First-principles data

CaMg5As4 in P-3m1, #164 (-4.5% biaxial strain in the (10-10) plane, other dimensions held) was studied in HSE12, where its calculated electronic band gap equals 1.62 eV.
Within r2SCAN+D3(BJ)-ATM+SOC, Pt4Pd3In in I4/mmm, #139 is found to have a formation energy of -0.24 eV per atom.